Calculations on N₂ on the 2×1 reconstructed Ge(100) surface terminated by one Cl per dimer atom (intact molecule, surface coverage 0.78 nm^-2) with r2SCAN+rVV10 yield a shortest nonbonded distance from adsorbate N to surface Cl of 3.51 Å and a largest change in N-N bond length on adsorption of 0.001 Å.